Computed values

| Crystal | Case | Theory | Remark | Total electron-impact ionization cross section at 100 eV [Å²] | Total electron-impact ionization cross section at 200 eV [Å²] | Total electron-impact ionization cross section at 500 eV [Å²] | Total electron-impact ionization cross section at 1000 eV [Å²] |
|---|---|---|---|---|---|---|---|
| gaseous C2H3F | name: fluoroethylene | binary-encounter-Bethe (BEB) theory on G0W0 levels//ωB97X-D3(BJ) | not checked against measurements | 5.86 | 4.95 | 3.05 | 1.89 |
| gaseous ScCl3(PMe3) | name: trichloro(trimethylphosphine)scandium | binary-encounter-Bethe (BEB) theory on Hartree-Fock orbitals with an ωB97M-V threshold | not checked against measurements | 23.0 | 17.9 | 10.4 | 6.24 |
| gaseous AlMe2Br | name: bromodimethylaluminium | binary-encounter-Bethe (BEB) theory on G0W0 levels//ωB97X-D3(BJ) | not checked against measurements | 13.0 | 9.84 | 5.54 | 3.30 |
| gaseous WH6 | name: tungsten hexahydride | binary-encounter-Bethe (BEB) theory on G0W0 levels//ωB97X-D3(BJ) | not checked against measurements | 8.30 | 6.34 | 3.62 | 2.17 |